Simulation summary

r²SCAN+rVV10 predicts that monoclinic PdBi2 (initial space group C2/m) has a density of states within about 0.2 eV of the Fermi energy of 0.346 states/eV per atom. DFT (PBE) predicts that CoPtFe2 [Pmmm] has a ΔEf of -0.1 eV atom⁻¹. PBE+D3(BJ) gives SnMgO2 [Imma] a CBM effective mass of 0.30 mₑ. PET-MAD-S 1.6 (machine-learned potential) gives Al2Ga5InN8 [Cm] a mean atomic volume of 12 Å^3/atom. HSE06 hybrid DFT gives a nanosheet of platinum diselenide (PtSe2) a theoretical Eg^dir of 2.197 eV. DFT (PBE) gives ZnBeO2 [Pmn21] ((001) in-plane biaxial strain of -3%) a theoretical electronic band gap of 2.3 eV. DFT (PBEsol) predicts that B2 LiAu (with the lattice vectors of AuZn) has a density of states within about 0.2 eV of the Fermi energy of 0.240 states/eV per atom, an average electron speed at the Fermi level of 11.09 10⁵ m/s, a C11 of 46.73 GPa, a C12 of 54.99 GPa and a C44 of 40.19 GPa. r2SCAN meta-GGA predicts that Be3CdO4 [I-42m] has a mh* (harmonic average over directions) of 2.295 mₑ.